{"formula": "glaserite-type K₃NaMo₂O₈", "sg": "P3̄m1", "xc": "r2SCAN", "mean high-frequency relative permittivity": 2.652, "static refractive index n(0) averaged over directions": 1.629, "birefringence (ne − no)": 0.031}